Calculated properties

Formula	Symmetry	System	Functional	Remark	Result
Zr5Sc3Si	Fmm2	-	MS-B86bl	doubtful: it includes the strain energy of another functional's geometry	ΔE_mix vs. I4/mmm Sc8Si and I4/mmm Zr8Si 10.34 meV per atom
B20 FeSi	-	Ir-for-Si substitution, x_Ir = 25%	HLE17	doubtful: the moment doesn't fit the electron count, so bands are partly filled on this k-mesh	calculated energy of the lowest unoccupied state relative to the highest occupied state 0.000 eV